| formula | space group | theory | result |
|---|---|---|---|
| FrZn2F6 | P-31m | DFT-r2SCAN | real part ε1 of the complex permittivity for 633 nm light 1.9; imaginary part of the dielectric constant at a wavelength of 633 nm 1.4 |
| CaCoO₃ | P1̄ | r2SCAN+U | shear modulus μ 43.8 GPa; E-modulus 112 GPa; Poisson's ratio ν 0.27; theoretical density 4.31 g/cm³; inverse volume compressibility 64.6 GPa; universal anisotropy index (5G_V/GR + KV/KR − 6) 3.0 |
| K₂Np(BO₃)₂ | R3̄m | r2SCAN shifted to the HSE06 gap | long-wavelength refractive index 1.70; clamped-ion dielectric permittivity ε(∞) 2.89; index of refraction n for 589 nm light 1.72; long-wavelength birefringence 0.079; 589 nm birefringence 0.085; νd 48 |
| Zr₆NbBi₂ | P6̄2m | DFT-r2SCAN | plasma energy 2.07 eV; Fermi velocity vF (rms) 2.24 ×10⁵ m/s; electrical resistivity times electron MFP 27.4 ×10⁻¹⁶ Ω m²; lowest plasma frequency ωp 2.06 eV; ωp,max 2.10 eV; resistivity–mean free path product along the best axis 24.9 ×10⁻¹⁶ Ω m² |
| C₆H₇ClN₂O₃ | P2₁/c | r2SCAN+rVV10 | effective mass of electrons 13.00 m_0 |
| monazite-type calcium sulphate | - | DFT-r2SCAN | n-type DOS effective mass 0.52 m_0; effective density of states at the conduction band edge at room temperature 9.4e+18 cm⁻³; gap to the next-higher conduction band 0.48 eV; effective mass (holes) 6.4 m_0; density-of-states mass md* for holes 8.0 m_0; effective DOS Nv (T = 300 K) 5.7e+20 cm⁻³ |
| CdZnTe₂ | Cm | r2SCAN+rVV10 | average QTAIM charge of Cd 0.59 e; average QTAIM charge of Zn 0.62 e; average QTAIM charge of Te -0.61 e |
| KTlAgCl₄ | Cmcm | r2SCAN+rVV10 | N(EF) 0.36 per eV per atom |